Computed values

| Crystal | Space group | System | Method | Remark | Top optical phonon [cm-1] |
|---|---|---|---|---|---|
| AgBiOSe | P4/nmm | +3% biaxial strain in the (110) plane | LDA | without LO-TO splitting | 428 |
| HfMoCu | P4/nmm | - | HSE06 | without LO-TO splitting | 293 |
| AlCo2Si2 | P-3m1, No. 164 | biaxially strained by +1.5% in the (10-10) plane | r2SCAN | without LO-TO splitting | 418 |
| MgAgCl3 | P-31m | - | PBEsol | without LO-TO splitting | 301 |